Calculated properties

| Crystal | Symmetry | Case | Method | Result |
|---|---|---|---|---|
| Ag1 O8 P2 Ta1 | C2/m, monoclinic | Ag 3d core level, reference: silver, in space group 225 | r²SCAN | binding energy from the valence band top 366.99 eV; binding energy shift -1.31 eV; initial state part of the shift -3.55 eV; screening part of the shift 2.24 eV |
| Aurivillius-phase SrBi2Ta2O9 | Cmc2_1, orthorhombic | O 1s core level | HSE06 | binding energy from the valence band top 526.63 eV |
| Al1 Hf2 Pd2 Sb1 | I-42d, tetragonal | Pd 3d core level, reference: palladium, in space group 225 | r²SCAN | binding energy from the valence band top 337.48 eV; binding energy shift 2.40 eV; initial state part of the shift 1.48 eV; screening part of the shift 0.92 eV |
| Te2O5 | P21 | O 1s core level | HSE06 | binding energy from the valence band top 527.52 eV |
| ZrMo2O8 | C2/m | Zr 3d5/2 core level | HSE06 | binding energy from the valence band top 178.09 eV |
| C2 O12 P2 Sn4 | P2_1/c, monoclinic | Sn 3d5/2 core level | HSE06 | binding energy from the valence band top 482.71 eV |
| β-ZnP2 | - | Zn 2p core level, reference: zinc, in space group 194 | r²SCAN | binding energy from the valence band top 1021.74 eV; binding energy shift -0.06 eV; initial state part of the shift -0.60 eV; screening part of the shift 0.54 eV |
| beta-WSi2 | - | W 4f7/2 core level | HSE06 | binding energy from the valence band top 31.38 eV |
| CaV2O5 | Pmmn | Ca 2p3/2 core level | r2SCAN+U | binding energy from the valence band top 347.81 eV |
| Hf2 N4 Zr1 | Cmcm, orthorhombic | Zr 3d5/2 core level | HSE06 | binding energy from the valence band top 178.86 eV |
| C8H8CuN6O4 | P2_1/c, monoclinic | N 1s core level, reference: TiN, in space group 225 | r²SCAN | binding energy from the valence band top 398.95 eV; binding energy shift 1.78 eV; initial state part of the shift 0.18 eV; screening part of the shift 1.61 eV |
| Bi1 S6 Sc3 | P2_1/m, monoclinic | Bi 4f7/2 core level | HSE06 | binding energy from the valence band top 156.16 eV |
| Ba4 Mn1 O8 Ru1 | Cmmm, orthorhombic | Ba 3d5/2 core level | HSE06 | binding energy from the valence band top 774.06 eV |
| bixbyite Dy2O3 | - | O 1s core level, reference: IrO2, in space group 136 | r²SCAN | binding energy from the valence band top 527.46 eV; binding energy shift -2.54 eV; initial state part of the shift -4.22 eV; screening part of the shift 1.69 eV |
| O7 Pt2 Sc2 | Fd-3m, cubic | Sc 2p3/2 core level | HSE06 | binding energy from the valence band top 398.93 eV |
| Hf7 O16 Zr1 | I-4m2, tetragonal | Zr 3d5/2 core level | HSE06 | binding energy from the valence band top 178.01 eV |
| grattarolaite (Fe3O3(PO4)) | R3m | Fe 2p3/2 core level | r2SCAN+U | binding energy from the valence band top 711.05 eV |
| Ag1 Al1 O6 Si2 | C2/c, monoclinic | Si 2p3/2 core level | HSE06 | binding energy from the valence band top 99.96 eV |
| weberite-type La3TaO7 | Cmcm, orthorhombic | Ta 4f7/2 core level | HSE06 | binding energy from the valence band top 22.74 eV |
| In3GaSb4 | P-43m | Ga 2p core level, reference: gallium, in space group 64 | r²SCAN | binding energy from the valence band top 1116.81 eV; binding energy shift 0.41 eV; initial state part of the shift 0.02 eV; screening part of the shift 0.38 eV |
| wurtzstannite Cu2ZnSiSe4 | - | Cu 2p core level, reference: copper, in space group 225 | r²SCAN | binding energy from the valence band top 932.47 eV; binding energy shift -0.23 eV; initial state part of the shift -1.36 eV; screening part of the shift 1.12 eV |
| Bi12 Ge1 O20 | I23, cubic | Bi 4f7/2 core level | HSE06 | binding energy from the valence band top 155.30 eV |
| Ge2SeS | P21/m | Se 3d core level, reference: 2H-NbSe2, in space group 194 | r²SCAN | binding energy from the valence band top 53.78 eV; binding energy shift 0.68 eV; initial state part of the shift 0.42 eV; screening part of the shift 0.26 eV |
| Ge3 O8 Sn1 | Immm, orthorhombic | Sn 3d5/2 core level | HSE06 | binding energy from the valence band top 481.20 eV |
| Ga1 In1 O4 Zn1 | R3m, rhombohedral | O 1s core level, reference: IrO2, in space group 136 | r²SCAN | binding energy from the valence band top 528.64 eV; binding energy shift -1.36 eV; initial state part of the shift -2.89 eV; screening part of the shift 1.54 eV |
| La2ZnO4 | C2/m | O 1s core level | HSE06 | binding energy from the valence band top 526.17 eV |
| Gd2 O5 Ti1 | Pnma, orthorhombic | Ti 2p3/2 core level | HSE06 | binding energy from the valence band top 454.81 eV |
| Bi1 Mn1 O5 V1 | P-1, triclinic | Mn 2p3/2 core level | HSE06 | binding energy from the valence band top 637.78 eV |
| O12 Pb4 Ti3 Zr1 | I4mm, tetragonal | Zr 3d5/2 core level | HSE06 | binding energy from the valence band top 178.52 eV |
| BaSr3Ti4O12 | I4mm | Ti 2p3/2 core level | HSE06 | binding energy from the valence band top 455.51 eV |
| Cu3VSe4 | P-43m | Cu 2p core level, reference: copper, in space group 225 | r²SCAN | binding energy from the valence band top 932.67 eV; binding energy shift -0.03 eV; initial state part of the shift -0.59 eV; screening part of the shift 0.56 eV |
| wurtzite BP | - | B 1s core level | HSE06 | binding energy from the valence band top 187.80 eV |